{"formula": "interstitial oxygen in amorphous indium gallium zinc oxide (In:Ga:Zn = 2:1:2)", "case": "at a site where it rests at charge 0 as a peroxide ion, with O bonded to Zn at 2.10 Å, In at 2.20 Å, In at 2.21 Å, and O bonded to In at 2.28 Å, In at 2.41 Å, In at 2.51 Å", "xc": "DD-PBE0", "remark": "a learned potential made the glass; not checked against measurements, and a related check on crystals missed; one site in one model", "transition level ε(-2/0) measured down from the CBM [eV]": 1.25, "transition level ε(-2/0) measured from the VBM [eV]": 1.99}
{"formula": "amorphous 3:1:1 indium-gallium-zinc oxide", "case": "O atom (neighbours Ga at 1.84 Å (which has 3 O), Ga at 2.02 Å (5 O), In at 2.05 Å (5 O); 2.91 Å from the defect) at an O vacancy holding one H (charge -1; as H on metal; the missing O was bonded to 2 In and 1 Ga; nearest metals Ga at 1.9 Å, In at 2.2 Å, In at 2.5 Å, In at 3.5 Å and In at 3.7 Å)", "xc": "HSE06 on r²SCAN geometries", "remark": "such values missed their lab check; a learned potential made the glass; it may ionize in a larger cell; metals trap two of the electrons, and in HSE06 such forms are almost never as stable as charge +1", "¹⁷O C_Q [MHz]": 5.21, "EFG tensor asymmetry": 0.35}
{"formula": "charge-compensated Gd/Sc co-doped polar orthorhombic ZrO2 (Pca2_1) with Gd on 6.25% and Sc on 6.25% of cation sites and vacancies on 3.12% of O sites", "case": "cell and ions relaxed to zero stress, single Zr28Gd2Sc2O62 SQS cell", "xc": "r²SCAN+rVV10", "remark": "a more distorted form of the stress-free polar phase is lower", "mean Z* of Gd [e]": 4.01, "mean Z* of Zr [e]": 5.31, "mean Z* of Sc [e]": 4.01, "mean Z* of O [e]": -2.66}
{"formula": "aqueous [Ti(NO2)(OH)3(H2O)]", "case": "distorted octahedral, singlet, ligand bound by 2 O; ligand, in any protonation state: nitrite", "xc": "B3LYP-D4/C-PCM with no outer waters", "bond length r(O-H) at the H bearing the most positive charge [Å]": 0.971, "zero-point energy [kJ/mol]": 190.6, "CN of Ti": 6}